Computed values

clean monoclinic ZrO2(-111), reaction SiCl3* → SiCl2* + Cl* (further dissociation; following Si2Cl6 → SiCl3* + SiCl3*; the grafted Si is bonded to one O of the surface; SiCl3 = trichlorosilyl), A = 1.33 nm² per surface cell by ωB97M-V//r²SCAN+rVV10 (remark: not checked against measurements; the saddle covers only part of the step) → forward reaction barrier, E_a,fwd 0.79 eV, reverse barrier height E_b,rev 1.01 eV
β-Ga2O3 in C2/m, Li on Ga's site next to Zr on Ga's site, in its lowest form at each charge by HSE06 (remark: not checked against measurements) → relaxation volume ΔV_rel of the +1 charge state, Fermi energy at the valence band edge 10.7 Å³, relaxation volume for q = +1, E_F at the CBM 18.1 Å³
O interstitial near the o-Hf0.5Zr0.5O2(100)/a-SiO2 interface, in a-SiO2, 1.2 Å from interface 1, nearest neighbours 1 O + 1 Si (q = +2) and 1 Hf + 1 Si (q = -2) by HISS (remark: one site in one model; includes a wider rearrangement of the stack; the defect moves or rebonds away from this site; its depth differs with its charge; the same calculation in HSE06 missed its lab check) → trap level E_t(+2/+1) referenced to E_V of orthorhombic Hf0.5Zr0.5O2 1.18 eV, trap level E_t(+1/0) referenced to E_V of orthorhombic Hf0.5Zr0.5O2 2.32 eV
pre-reaction complex of the gas-phase protolysis TaF5 + CH3C(O)OH → Ta(CH3C(O)O)F4 + HF, S = 0 by ωB97X-D3(BJ) → S − S(separated reactants) at 298 K and 1 bar -166.4 J/(mol K), Hirshfeld partial charge summed over the first reactant's atoms -0.25 e
diamond (carbon), O_C-Sn_C, q = -2, point group C1, approximately Cs by HSE06 at r²SCAN's lattice → d(O–C) at the defect 1.258 Å
amorphous multicomponent oxide with In, Ga and Zn cations in a mole ratio of 1:3:2, Ga atom (bonded to 4 O; 3.36 Å from the defect) at an O vacancy holding one H (charge -1; as H on metal; the missing O was bonded to 2 Ga and 1 Zn; nearest metals Ga at 1.5 Å, Ga at 1.6 Å, Zn at 2.0 Å, Ga at 3.5 Å and Zn at 3.5 Å) by HSE06 on r²SCAN geometries (remark: such values missed their lab check; a learned potential made the glass; metals trap two of the electrons, and in HSE06 such forms are almost never as stable as charge +1) → ⁷¹Ga quadrupole coupling C_Q (eQV_zz/h) -21.6 MHz
GaSb (F-43m) with C on 3.12% of the Ga sites (5.5×10²⁰ cm⁻³), periodic array of neutral dopants, at the undoped r2SCAN+rVV10 lattice, no spin-orbit coupling by r2SCAN (remark: not checked against measurements; its carriers are neither clearly free nor bound; the conduction band edge is ill-defined) → ΔE of the lowest split CBM level (doped minus undoped) -0.803 eV, spectral weight of the lowest level of the split conduction band edge 32 %, energy shift on doping of the second-lowest component of the split conduction band minimum 0.109 eV, fraction of conduction-band-edge spectral weight in the second lowest of the split levels 55 %
MoSi2 (molybdenum disilicide) in I4/mmm, No. 139, one added atom of germanium, occupying a Si site after displacing its Si atom by r2SCAN → local magnetic moment on Ge 0 μB, relaxation volume 21.3 Å³, closest Ge-Si contact 2.53 Å, closest Ge-Mo contact 2.57 Å
product complex of the gas-phase abstraction Cu(dmap)2 + OH → Cu(CH3N(CH2)CH2CH(CH3)O)(dmap) + H2O, singlet; dmap: 1-dimethylamino-2-propoxide by ωB97X-D3(BJ) → S − S(separated reactants) at 298 K and 1 bar -129.7 J/(mol K), Hirshfeld partial charge summed over the first reactant's atoms 0.25 e, absolute net spin population of the first-reactant fragment 0.00
amorphous In-Ga-Zn oxide (In:Ga:Zn = 1:2:1), Zn atom (bonded to 4 O; 3.30 Å from the defect) at interstitial H (charge +1; as a hydroxyl; nearest metals Ga at 2.3 Å, Ga at 2.6 Å, In at 2.7 Å, Ga at 2.8 Å and In at 3.0 Å) by LAK on r²SCAN geometries (remark: such values missed their lab check; a learned potential made the glass) → ⁶⁷Zn quadrupole coupling constant (C_Q) -12.1 MHz
gaseous N2H2, name: diazene by binary-encounter-Bethe (BEB) theory on G0W0 levels//ωB97X-D3(BJ) (remark: this method missed its lab check) → maximum total electron-impact ionization cross section 4.32 Å²
amorphous SiO2 surface with an OH density of 4.1 nm⁻², etch step (*O)SiF3 + HF(g) + NH3(g) → *OH + NH3(g) + SiF4(g) (HF breaking the last Si-O back bond, with NH3 as the proton's relay; once the site has reacted with 2 HF), initial Si site coordination: 3 F at 1.57/1.57/1.57 Å + 1 O at 1.59 Å, A_cell = 1.45 nm² by r²SCAN+rVV10 (remark: not checked against measurements; a structure isn't fully relaxed; one patch of a glass that a learned potential made; one site of one small amorphous model; the surface is metastable, as it has a lower form) → ΔE_rxn (separated reactants → separated products) -0.03 eV, overall reaction energy at the most favorable site found, separated reactants to separated products -0.13 eV, reaction energy from the separated reactants to the adsorbed products, before desorption -1.06 eV
hydroxylated m-HfO2(-111) slab carrying 2.3 terminal OH, 2.3 bridging OH and 2.3 H2O per square nanometre, reaction O-H* + AlCl3 → O-AlCl2* + HCl (first ligand exchange), in-plane supercell area of 1.31 nm² by RPBE//r²SCAN+rVV10 (remark: r2SCAN+rVV10 missed its lab check on barriers; other bonds change too) → ΔE‡ relative to the adsorbed reactants 0.48 eV, transition-state energy relative to the separated reactants -0.48 eV, reverse activation energy relative to the adsorbed products 0.58 eV, overall E_a (max. rise from any state to a later state, incl. desorption) 0.48 eV
monoclinic Hf0.5Zr0.5O2, space group P21/c, with La on 6.25% and Ta on 6.25% of cation sites, Hf14Zr14La2Ta2O64 SQS supercell, one configuration, matched to the polar phase's (001) plane at -2% biaxial strain, own lowest-energy orientation by r²SCAN+rVV10 → mean bond length around Hf 2.108 Å
silicon-I, Ga_Si-Ga_Si, M_tot = 0 μ_B at q = 0, M_tot = 1 μ_B at q = -1 by HISS + one-dimensional multiphonon theory with HSE06 coupling (remark: from an extrapolated curve; such values missed their lab check badly, and real capture can be far faster) → direct multiphonon-emission cross section for conduction-band electron capture at 300 K, q = 0 2.4e-16 cm²
4H-silicon carbide, S_C-Ti_Si, 4H polytype, charge +1, spin 1/2, on the quasi-cubic site of C and the quasi-cubic site of Si, about Cs symmetry, nucleus: Si with 3 C at 1.84 to 1.85 Å and 1 S at 2.17 Å, 3.78 Å from the atom with the most spin, mean of 2 alike by DD-PBE0 on HSE06 geometries (remark: not fully relaxed) → Voronoi spin population of the atom 0.013 electrons
wurtzite GaN in P63mc, Fe on Ga's site next to interstitial N, charge +1, spin 5/2, about C1 symmetry, nucleus: N with 1 N at 1.25 Å, 1 Fe at 1.90 Å and 1 Ga at 1.91 Å, part of the defect, 1.9 Å from the atom with the most spin by r²SCAN on HSE06 geometries (remark: a state with opposed spins is lower; not HSE06's ground state; the sign means little, as η is near 1) → ¹⁴N nuclear quadrupole coupling constant 1.03 MHz
Co-decorated Σ3(112)/[1-10] STGB in fcc-Ir, substitutional solute on the Ir site, 5.52 atoms nm⁻² by LDA + Landauer transport (remark: the same calculation in r2SCAN missed its lab check on pure metals' clean boundaries; the functionals differ widely on the added resistance; what a magnetic solute adds depends strongly on the functional; may not be converged) → additional specific resistance due to the solute 0.076 fΩ m², specific resistance 0.633 fΩ m², average probability of electron reflection 56.1 %, Landauer–Büttiker conductance per unit area 0.8868 ×10¹⁵ S/m²
indium zinc oxide (amorphous, 1 In per 5 Zn), Zn atom (bonded to 4 O; 2.60 Å from the defect) at interstitial H (charge +1; as a hydroxyl; nearest metals Zn at 2.3 Å, Zn at 2.4 Å, Zn at 2.5 Å, Zn at 2.6 Å and Zn at 3.1 Å) by LAK on r²SCAN geometries (remark: such values missed their lab check; a learned potential made the glass; the sign means little, as η is near 1) → ⁶⁷Zn quadrupole coupling constant (C_Q) 12.9 MHz
gaseous Ru(EtCp)Et(CO), name: carbonyl(ethyl)(ethylcyclopentadienyl)ruthenium by binary-encounter-Bethe (BEB) theory on G0W0 levels//ωB97X-D3(BJ) (remark: not checked against measurements) → maximum total electron-impact ionization cross section 34.4 Å², electron energy at which the ionization cross section peaks 73 eV
amorphous multicomponent oxide with In, Ga and Zn cations in a mole ratio of 4:1:1, O atom (bonded to 3 In; 2.29 Å from the defect) at interstitial H (charge -1; as a hydroxyl; nearest metals Zn at 2.4 Å, In at 2.6 Å, In at 2.7 Å, In at 3.0 Å and In at 3.3 Å) by HSE06 on r²SCAN geometries (remark: such values missed their lab check; a learned potential made the glass; metals trap two of the electrons, and in HSE06 such forms are almost never as stable as charge +1; includes a lasting rearrangement of the glass) → oxygen-17 quadrupolar coupling C_Q 5.44 MHz
4H-SiC(1-100) with an overlayer of SiO2, Si atom (bonded to 4 O at 1.59 to 1.77 Å; 3.9 Å from the defect's centre; 3.0 Å into the amorphous SiO2 from the interface) at an O vacancy (charge +2; 4.6 Å into the amorphous SiO2 from the interface) in a stack by PBEsol ΔSCF on HSE06 geometries (remark: atoms' shifts narrowly missed their lab check; one small model of the interface; atoms move off their sites; the frozen core made Si's shifts 12% too large in test molecules) → screening part of the defect-induced Si 2p core-level shift (same atom, with vs. without the defect) -0.20 eV
F-atom adlayer on TiSi(210) (Si/Ti-terminated), axes b < c < a, 5.1 F atoms/nm² by r²SCAN+rVV10 on rescaled rev-vdW-DF2 geometries (remark: the same calculation in rev-vdW-DF2 missed its lab check on pure metals) → ⟨E_ads⟩ per F, reference HF(g) − ½ H2(g), negative if exothermic -1.33 eV
gallium zinc oxide (amorphous, 1 Ga per 2 Zn), O atom (neighbours Zn at 1.93 Å (which has 4 O), Zn at 2.01 Å (4 O), Zn at 2.03 Å (4 O), Zn at 2.27 Å (4 O)), quenched sample no. 1, free of defects, convolved with a 1 eV broadening function, energies calibrated on the observed peak of ZnO by r²SCAN with half a core hole (remark: not checked against measurements; a learned potential made the glass) → O K-edge absorption intensity at the top of peak 1 of 2 (as a cross section) 1.08 Mb, O K-edge XANES peak height (absolute cross section, 2nd of 2 peaks) 1.17 Mb
Ga(CH3)2F + Al(CH3)3 → Ga(CH3)3 + Al(CH3)2F (gas-phase ligand exchange) by PW6B95-D3(BJ)//ωB97X-D3(BJ) (remark: not checked against measurements) → H(products) − H(reactants) at 298 K -68.8 kJ/mol
Si(001) with an overlayer of HfSiO4, Si dangling bond (backed by two Si and one O) (charge 0; spin moment 1 μB; 0.7 Å into the Si from the interface; nearest its centre are Si at 0.0 Å, O at 1.7 Å and Si at 2.3 Å) in a stack by PBEsol on HSE06 geometries (remark: atoms' shifts narrowly missed their lab check; one small model of the interface) → initial-state Si 2p binding energy shift due to the defect, for a single atom 3.6 Å from the defect centre 0.04 eV, initial-state Si 2p BE shift due to the defect for the atom with the lower of 2 distinct values 3.7 Å from its center -0.02 eV, defect-induced initial-state Si 2p binding-energy shift for one atom 3.7 Å from the defect center (higher-valued of 2 site types at that distance) 0.04 eV, mean defect-induced chemical shift of the silicon 2p binding energy (initial state, 2 atoms at 3.8 Å from the defect centre) 0.01 eV, initial-state Si 2p binding energy shift due to the defect, for a single atom 3.9 Å from the defect centre -0.01 eV, initial-state O 1s binding energy shift due to the defect, for a single atom 4.0 Å from the defect centre -0.02 eV
Si2N2O (disilicon dinitride oxide), N recoil, Si2N2O-type structure (a > b > c), 3 Si neighbours, 200 atoms, 0 K, knock-on launched ≈3° from one of its bond directions, towards that neighbour, 3° off the nearest bonded-neighbour direction, 167° to the c axis, 0.1 Å impact parameter with the Si atom 1.7 Å ahead by r²SCAN molecular dynamics (remark: this method missed its lab check in oxides; a lower window of damage may have been missed) → displacement threshold energy E_d for creating a stable defect of any kind 70.8 eV, displacement threshold T_d for generating any Frenkel pair 70.8 eV
oxygen vacancy in amorphous indium–zinc oxide (In:Zn atomic ratio 1:2), realization no. 1 of the 156-atom cell by DD-PBE0 + transition-state theory with r²SCAN prefactors (remark: a learned potential made the glass; not checked against measurements) → log₁₀(D / cm² s⁻¹) in charge state +2 at 100 °C -19.1, log₁₀(D / cm² s⁻¹) in charge state +2 at 200 °C -15.3
Al(hfac)Cl adsorbed on Al/Cu-terminated η2-CuAl(001) (axes b < c < a), hfac: hexafluoroacetylacetonate by rev-vdW-DF2 (remark: this method missed its lab check) → ΔE_f relative to Al(s), HCl(g), H2O(g), CH4(g), HF(g) and H2(g) 4.16 eV
adsorbed Mo(CH2CHCHCH2)3 on Mo(110) with preadsorbed O at 11.4 atoms/nm², in-plane cell area 1.75 nm² by RPBE//rev-vdW-DF2 (remark: the same calculation in rev-vdW-DF2 missed its lab check on clean surfaces; an adsorbed state may be short-lived; the layer has a lower arrangement that the search missed; it binds differently on the clean surface) → change in adsorption energy relative to the clean surface (positive = weaker binding) 3.28 eV
wurtzite AlN with Sr on 12.5% of the cation sites and Si on 12.5% of the cation sites, stress-free, one quasi-random Al36Sr6Si6N48 cell, uniform polarization reversal through the layered hexagonal structure by HSE06 on r²SCAN+rVV10 geometries (remark: not checked against measurements) → energy barrier to polarisation reversal, ΔE_b 344.5 meV per formula unit
Mg3CdTe4 in P-43m, No. 215, Cu_Mg, ordered compound, μ_i set to the pure elements by r²SCAN+rVV10 with HSE06 band edges (remark: not checked against measurements) → defect formation energy at mid-gap 2.41 eV, equilibrium charge state for a mid-gap Fermi level -1 e